DFT results

We ran HSE06 + spin-orbit coupling on electron carriers in orthorhombic GaAl3N4 (Pmn21, No. 31) and found that its absolute Seebeck coefficient S(T = 600 K) at doping level N = 1e+18 cm⁻³ is -426 uV/K, its absolute Seebeck coefficient S(T = 600 K) at doping level N = 1e+19 cm⁻³ is -234 uV/K and its absolute Seebeck coefficient S(T = 600 K) at doping level N = 1e+20 cm⁻³ is -82 uV/K.
We ran r2SCAN+U on monoclinic Sr3Mn2VO9 (P2/c, No. 13) (remark: has imaginary modes; without LO-TO splitting) and found that its ω_max(Γ) is 795 1/cm.